Calculated properties

α-cristobalite SiO2(101) surface with 4.9 single silanol groups per nm², band of the bend of OH bonded to Si (the higher in wavenumber of 2 such; one mode per cell) at the reacting site after the step Zn-O-H* + Hf(NMe2)4 → Zn-O-Hf(NMe2)3* + HNMe2 (earlier: ZnMe2 binds at O-H and loses Me as CH4, then H2O replaces the grafted group's Me with OH, releasing CH4), A_cell = 1.6 nm² | PBEsol (remark: not checked against measurements; the product may have lower forms) | infrared intensity (per cell, field normal to the surface) 26 km/mol
Si(110) slab with H atoms on the remaining surface sites, band of the Si-H stretch of SiH3 bonded to Si (one mode per cell) at the reacting site after the step Si2H6(g) → SiH3* + SiH3* (at two bonded surface atoms (bare Si and bare Ge)), A_cell = 1.3 nm² | PBEsol (remark: not checked against measurements; the product may have lower forms) | infrared intensity (per cell, field normal to the surface) 0.0 km/mol
amorphous InGaZnO4 with 6.9 OH per nm², band of the scissor of CH2 bonded to C and N (mixed with the antisymmetric deformation of CH3 bonded to C; 2 modes per cell) at the reacting site before the step O-H* + O-SiH2(NEt2)* → (O)2SiH2* + HNEt2 (earlier: SiH2(NEt2)2 binds at O-H and loses NEt2 as HNEt2), 1.2 nm² cell | PBEsol (remark: not checked against measurements; one small patch, and a learned potential made the glass; rough, from few k-points) | infrared intensity (per cell, summed over both in-plane directions) 20 km/mol
β-phase Si3N4 (0001) surface with areal densities of 6.0 NH2/nm² and 6.0 NH/nm², band of the antisymmetric Mo-Cl stretch of Cl bonded to Mo (mixed with the skeletal bend at Mo bonded to four Cl and N; one mode per cell) at the reacting site before the step N-MoCl4* + NH3 → N-MoCl3(NH2)* + HCl (earlier: MoCl5 binds at N-H and loses Cl as HCl; one surface proton had also moved), A_cell = 1.5 nm² | PBEsol (remark: not checked against measurements; less sure, as it couples to atoms that were held) | infrared intensity (per cell, field normal to the surface) 0.8 km/mol